First-principles data

PBEsol predicts that Ge$_{9}$C (Cm, monoclinic) has a formation energy of 0.21 eV atom⁻¹.
LDA gives Sc$_{4}$YInN$_{6}$ (Pm, monoclinic) (remark: doubtful: it includes the strain energy of another functional's geometry) a formation energy of -2.10 eV atom⁻¹.
r²SCAN gives Ag$_{3}$In$_{4}$Sb (Pm, monoclinic) (remark: doubtful: it includes the strain energy of another functional's geometry) a formation energy of 0.04 eV atom⁻¹.
PBEsol predicts that Pb2HfTiO6 (P4/mmm) (remark: doubtful: it includes the strain energy of another functional's geometry) has a formation energy of -2.50 eV atom⁻¹.
SevenNet-0 (machine-learned potential) predicts that MnFe$_{4}$Ni$_{11}$ (Cm, monoclinic) has a formation energy of -0.03 eV atom⁻¹.
PBEsol predicts that RuHfPb2O6 (No. 123) has a formation energy of -1.74 eV atom⁻¹.
r2SCAN+rVV10 predicts that YPbAsI$_{2}$ (P$\bar{6}$m2, hexagonal) has a formation energy of -0.73 eV atom⁻¹.
PBE gives PtInAl$_{2}$ (P$\bar{3}$m1, trigonal) (remark: doubtful: it includes the strain energy of another functional's geometry) a formation energy of -0.46 eV atom⁻¹.